First-principles data

1. antiparallel SnS2 homobilayer switching from AbC AcB to AbC BaC stacking by interlayer sliding, with +2% biaxial strain applied, stacking notation starts at the bottom, capitals mark anions: DFT-LDA (remark: the same calculation in r2SCAN+rVV10 missed its lab check) width of a shear domain wall (Frenkel-Kontorova model) 2.86 nm
2. (0001) surface of β-Si3N4 terminated by NH2 (6.0 nm⁻²) and NH (6.0 nm⁻²), etch step (*N)2(*NH)SiBr + HF(g) → (*N)2SiBrF···*NH2 (HF adding across the Si-N back bond (to *NH)), simulation box with 1.50 nm² in-plane area: RPBE//r2SCAN+rVV10 (remark: r2SCAN+rVV10 missed its lab check on barriers; a higher saddle may lie on the way; other bonds change too; the product isn't quite the equation's) reverse barrier 1.95 eV
3. Mg-substituted wurtzite BeO (8.33% cation-site substitution), stress-free, Be44Mg4O48 SQS supercell, one configuration: r2SCAN meta-GGA (remark: not checked against measurements) lattice constant a 2.745 Å, lattice constant c 4.419 Å
4. surface of dried amorphous SiO2, with exposed Si atoms under strain and 1.4 free OH per square nanometre, Cl atom (bonded to Si of the surface) of reacted SiCl4 (split into Cl3Si (on O) and Cl (on Si)), 0.69 nm⁻² coverage: PBEsol ΔSCF on r2SCAN+rVV10 geometries (remark: its lab check passed, but had no case like this; one small patch, and a learned potential made the glass; the surface is metastable, as it has a lower form; other products may be lower) core-level Cl 2p3/2 binding energy (from the vacuum level of the adsorbate-free surface, calibrated to one measured line) 205.95 eV
5. ethylenediamine-assisted hydrolysis of the Si–Si bond in the silicon cluster model Si(SiH3)(OH)2-SiH3 in aqueous solution, explicit solvation by 3 further H2O, 1 mol dm⁻³ etchant, associative mechanism as an alternative to the lowest route found: ωB97M-V/SMD//B3LYP-D4 (remark: this method missed its lab check) Gibbs energy barrier at 25 °C (largest rise from the reactants or any minimum reached first) 59.2 kJ/mol
6. TiN (space group Fm-3m, #225), silicon atom occupying a titanium lattice site (Si_Ti): r2SCAN meta-GGA (remark: not checked against measurements) solution energy (against bulk Si and bulk Ti) 3.95 eV
7. 2H-WS2 (P63/mmc) substitutionally doped with vanadium to 7.7×10²⁰ cm⁻³ (4.17% of the tungsten sites), non-SOC calculation, bulk layered phase, ordered array of charge-neutral dopants, undoped lattice constants from r2SCAN+rVV10: HSE06 on r2SCAN+rVV10 geometries (remark: this method missed its lab check) optical effective mass (undoped host with as many holes in rigid bands) 0.740 m_e, unscreened plasma energy (undoped host with as many holes in rigid bands) 1.19 eV
8. O in place of N at the 180° domain wall on (21-30) in wurtzite GaN, an IDB* with a kink every 2½ cells, whose step moves those kinks, charge +1, one defect per 87 Å² of wall: LDA on r2SCAN+rVV10 geometries (remark: not checked against measurements; uncorrected for its images' field, which can attract the wall) barrier for the wall to step through the defect (easier direction) 0.969 eV, barrier for the wall to step through the defect (harder direction) 0.970 eV, highest overall climb for the wall to pass the defect (easier direction) 1.343 eV, highest overall climb for the wall to pass the defect (harder direction) 1.372 eV
9. hydrogenated silicon nitride glass (SiN:H, H atomic fraction 20%) represented by Si44N62H26, reaction Si-H + HF → Si-F + H2 of one molecule with one Si-H bond, lowest among the bonds of this kind examined: r2SCAN+rVV10 (remark: this method missed its lab check on reaction energies; the glass is a bond-switching model) reaction energy (from the free gas and the empty glass, with the by-product removed to the gas, negative if favourable) -1.69 eV
10. gaseous Sr(allyl), name: (allyl)strontium: binary-encounter-Bethe (BEB) theory on Hartree-Fock orbitals with an ωB97M-V threshold (remark: not checked against measurements) total electron-impact ionization cross section at 8 eV 3.08 Å², total electron-impact ionization cross section at 10 eV 4.80 Å², total electron-impact ionization cross section at 12 eV 6.01 Å², total electron-impact ionization cross section at 15 eV 7.60 Å², total electron-impact ionization cross section at 20 eV 9.80 Å², total electron-impact ionization cross section at 30 eV 12.3 Å²
11. dissociation Al(C2H5)(acac)* → Al(C2H5)* + acac* on the Al/Ir-terminated IrAl(110) surface, acac: acetylacetonate: RPBE//rev-vdW-DF2 (remark: this method puts whole depositions too far uphill) reaction energy (each species adsorbed separately) 0.57 eV
12. wurtzite Al0.75Sc0.25N carrying Hf on the cation sublattice at 8.33% site occupancy and C on the anion sublattice at 8.33% site occupancy, stress-free, Al32Sc12Hf4C4N44 SQS supercell, one configuration: r2SCAN+rVV10 (remark: this method missed its lab check) electromechanical coupling kt² 17.4 %